DFT results

At the WC level, CuMoF6 (P-3, trigonal) (remark: doubtful: it includes the strain energy of another functional's geometry) shows a heat of formation of -2.0 eV/atom.
According to GFN1-xTB (tight binding), GaB3N4 (Imm2, orthorhombic) (remark: doubtful: it relaxed to a cell whose proportions differ from the given one's by over 8%) has a softest optical mode frequency at q = 0 (negative if unstable) of -299.1 1/cm.
At the r2SCAN level, Pb2SnSiSb4 (I-4, tetragonal) (under 1.5 GPa pressure) shows a (V − V_0)/V_0 of -2.642 %.
According to r2SCAN+rVV10, PtSe2 (Pa-3, cubic) has a density of 9.979 g/cm³, a ⟨d_NN⟩ of 2.541 Å, an a-axis length of 6.171 Å and a shortest Pt–X distance (X any atom) of 2.541 Å. When PtSe2 (P-3m1) is measured, the density is 9.53 g/cm³.